When niobium substituting for hafnium near the interface of amorphous HfO2 on amorphous SiO2 (0.2 Å into the amorphous HfO2 from interface 2, at a site bonded to 7 O) is calculated with HISS (remark: one site in one model; a metastable level in HSE06; includes a wider rearrangement of the stack; not converged with the cell's size; the same calculation in HSE06 missed its lab check), the transition level above valence band of amorphous HfO2 (-2/-3) is 4.76 eV.
When the recoil ejection of Mg from the surface of MgO(100) with 2 F substituted for each O at 5.7 per nm², from the bare surface (kick along the outward normal to the Mg atom, which has 3 Mg-O and 2 Mg-F bonds to the surface and lies 2.27 Å below the highest atom, 1.41 nm² cell at 0 K) is calculated with r2SCAN molecular dynamics (remark: not checked against measurements), the threshold recoil energy is 13.6 eV and the ratio of the threshold recoil energy to the frozen-atom removal energy is 1.17.
When 3L InSe (stacking sequence AbbA CaaC AccA, from the bottom) (sites lettered from the bottom, anions in capitals) is calculated with optB86b-vdW (remark: not checked against measurements; sensitive to the choice of valence shells), the interlayer binding energy (per interface) is 18.67 meV/Å².
When a complex of iron substituting for gallium and germanium substituting for gallium in monoclinic Ga2O3 (charge +1, spin 5/2, on the Ga site with 4 O at a mean 1.84 Å and the Ga site with 6 O at a mean 2.00 Å, about C1 symmetry, nucleus: Ge with 4 O at 1.75 to 1.77 Å, part of the defect, 3.51 Å from the atom with the most spin) is calculated with HSE06 hybrid DFT (remark: the isotropic part lacks core polarization), the isotropic ⁷³Ge hyperfine coupling a is -0.34 MHz and the axial ⁷³Ge hyperfine coupling b (A∥ = a + 2b) is -0.06 MHz.
When the lithium interstitial in TeZn (with the pure elements as reservoirs) is calculated with r2SCAN+rVV10 with HSE06 band edges (remark: a lower state may be missing; not checked against measurements), the formation energy with Fermi level in mid gap is -0.49 eV and the most stable charge with Fermi level in mid gap is 1 e.
When oxygen substituting for fluorine in cubic CaF2 (Fm-3m) (net spin 0 μB at charge +1 and 1 μB at charge 0) is calculated with DD-r2SCAN, the mass-weighted displacement ΔQ between the charge states (+1/0) is 5.82 amu^½ Å and the largest displacement of an atom between the charge states (+1/0) is 1.01 Å.
We ran r2SCAN+rVV10 on rescaled r2SCAN geometries on the V_C–He complex in hexagonal CW (P-6m2) (He next to 4 W and 1 C) (remark: not checked against measurements) and found that its binding energy of interstitial He to the vacancy (positive if they attract, without zero-point energy) is 1.40 eV and its binding energy of interstitial He to the vacancy (positive if they attract, with zero-point energy from r2SCAN) is 1.44 eV.
When copper substituting for silicon in 3C-CSi (3C polytype, charge -2, spin 1/2, about C1 symmetry, nucleus: C with 4 Si at 1.87 to 1.91 Å, 4.76 Å from the atom with the most spin, the lower in isotropic coupling's size of 2 such) is calculated with HSE06 hybrid DFT, the isotropic ¹³C hyperfine coupling a is 9.03 MHz, the axial ¹³C hyperfine coupling b (A∥ = a + 2b) is 1.56 MHz, the net spin on the atom (in its Voronoi cell) is 0.014 electrons, the net s spin on the atom (in its PAW sphere) is 0.001 electrons and the net p spin on the atom (in its PAW sphere) is 0.008 electrons.